Computed values

PET-OMAD-S (machine-learned potential) gives In_Ge (site 3 of 3) in ordered Ge0.625Si0.375 [P-4m2] (1 in 20) a substitution energy of 0.7 eV.

DFT (r2SCAN) predicts that Pt_Nb in Nb2SrBa3O9 [P-3m1] (1 in 4) has a substitution energy of 9.2 eV.

BEEF-vdW gives Mg substituting for Sn (4-fold site) in Ba2Pd4Sn3Bi [P-4m2] (1 in 9) (remark: doubtful: it includes the strain energy of another functional's geometry) a substitution energy of 0.1 eV.

hybrid DFT (HSE06) predicts that Au substituting for W in hexagonal WSi2 [P6222] (1 in 9) (remark: doubtful: it includes the strain energy of another functional's geometry) has a substitution energy of 4.7 eV.

DFT (LDA) gives S_Sb (next to 2 Ga and 2 In) in ordered In0.2Ga0.8P0.4Sb0.6 [Cm] (1 in 9) (remark: doubtful: it includes the strain energy of another functional's geometry) a substitution energy of -0.6 eV.

DFT (LDA) gives Pb substituting for Bi (12-fold site) in Ba2GaBi5 [I4mm] (1 in 20) (remark: doubtful: it includes the strain energy of another functional's geometry) a substitution energy of 0.1 eV.

SevenNet-l3i5 (machine-learned potential) gives Al_Co in a sheet of PtCoSe4 (1 in 6) a substitution energy of -1.4 eV.

DFT (PBEsol) gives Zr_Y (next to 12 Si) in PtY2Si3 [P6/mmm] (1 in 8) (remark: doubtful) a substitution energy of 0.8 eV.